Computed values

According to ωB97X-D3(BJ), the transition state of the gas-phase abstraction MoH2(EtCp)2 + NH2 → MoH(EtCp)2 + NH3 (doublet path) has a length of the breaking Mo–H bond of 1.69 Å, a Mo–H Mayer BO (bond being broken) of 0.76, an interatomic distance R(N-H) of the incipient bond of 1.95 Å and a Mayer bond order (MBO) of the N–H bond being formed of 0.17.